{"compound": "hexagonal aluminum nitride", "space_group": "P63mc, No. 186", "system": "interstitial C at the ⟨a+c⟩ mixed TD, Burgers vector b = 1/3⟨11-23⟩, ξ ∥ [0001], glide plane (1-100), most stable core structure found, defect spacing of 10.0 Å along the dislocation line", "method": "DFT-r2SCAN", "remark": "this method missed its lab check in Si; may not be converged with the cell's size", "binding energy to the dislocation (positive = attractive) at a Fermi level 0.9 eV above the VBM [eV]": 5.41, "binding energy to the dislocation (positive = attractive) at a Fermi level 3.58 eV above the VBM [eV]": 6.01}
{"compound": "hexagonal silicon carbide", "space_group": "P63mc, No. 186", "system": "P_C at the C core of the basal-plane 90° Shockley partial dislocation, 4H polytype, Burgers vector 1/3⟨1-100⟩, line along ⟨11-20⟩, glide plane (0001), core structure: glide set, with the single-period reconstruction, one defect per 12.3 Å of line", "method": "DFT-r2SCAN", "remark": "this method missed its lab check in Si; the clean core has a lower form, which was corrected for; the core shifts or is rebuilt, so it depends on the defects' spacing", "binding energy to the dislocation (positive = attractive) at a Fermi level 0.51 eV above the VBM [eV]": 1.76, "binding energy to the dislocation (positive = attractive) at a Fermi level 2.07 eV above the VBM [eV]": 2.38}
{"compound": "GaAs", "space_group": "F-43m", "system": "As vacancy at the Ga core of the perfect 60° dislocation, Burgers vector 1/2⟨110⟩, line along ⟨110⟩, glide plane (111), core structure: glide set, with a 5/7 ring and a single period, one defect per 16.0 Å of line", "method": "HSE06 on r2SCAN geometries", "remark": "the same calculation in r2SCAN missed its lab check in Si; includes the potential of a charged line, which depends on the cell", "segregation energy from the bulk (charge state +1) to the dislocation core (charge state -1), Fermi level at mid-gap, sign chosen so that positive means attraction [eV]": 2.03, "defect–dislocation interaction energy at defect charge q = +1, with attraction counted as positive [eV]": 1.37, "defect–dislocation interaction energy at defect charge q = -1, with attraction counted as positive [eV]": 2.27}
{"compound": "Si", "space_group": "Fd-3m", "system": "Sb on Si's site at the Frank partial of vacancy type, Burgers vector 1/3⟨111⟩, line along ⟨110⟩, fault plane (111), core structure: 5/7 ring, with every atom fourfold, one defect per 15.4 Å of line", "method": "DFT-r2SCAN", "remark": "this method missed its lab check", "defect–dislocation interaction energy at defect charge q = +1, with attraction counted as positive [eV]": 0.49}
{"compound": "cubic indium phosphide", "space_group": "F-43m, No. 216", "system": "V_P at the In core of the perfect 60° dislocation, Burgers vector 1/2⟨110⟩, line along ⟨110⟩, glide plane (111), core structure: glide set, with a 5/7 ring and a single period, one defect per 16.7 Å of line", "method": "HSE06 on r2SCAN geometries", "remark": "the same calculation in r2SCAN missed its lab check in Si; includes the potential of a charged line, which depends on the cell", "binding energy to the dislocation (positive = attractive) at a Fermi level 0.24 eV above the VBM [eV]": 0.93, "binding energy to the dislocation (positive = attractive) at a Fermi level 1.2 eV above the VBM [eV]": 1.78}
{"compound": "GaN", "space_group": "P63mc", "system": "Sc on Ga's site at the threading edge (a-type) dislocation, Burgers vector 1/3⟨11-20⟩, line along [0001], glide plane (1-100), core structure: 8 ring, one defect per 10.4 Å of line", "method": "HSE06 on r2SCAN geometries", "remark": "the same calculation in r2SCAN missed its lab check in Si; the clean core has a lower form, which was corrected for; the core shifts or is rebuilt, so it depends on the defects' spacing", "binding energy to the dislocation (positive = attractive) at a Fermi level 0.65 eV above the VBM [eV]": 1.71, "binding energy to the dislocation (positive = attractive) at a Fermi level 2.84 eV above the VBM [eV]": 1.71}
{"compound": "cubic gallium phosphide", "space_group": "F-43m, No. 216", "system": "O substituting for P at the Ga core of a 30° Shockley partial, Burgers vector 1/6⟨112⟩, line along ⟨110⟩, glide plane (111), core structure: glide set, with its core atoms paired along the line, one defect per 15.4 Å of line", "method": "DFT-r2SCAN", "remark": "this method missed its lab check in Si", "defect–dislocation interaction energy at defect charge q = 0, with attraction counted as positive [eV]": 0.72}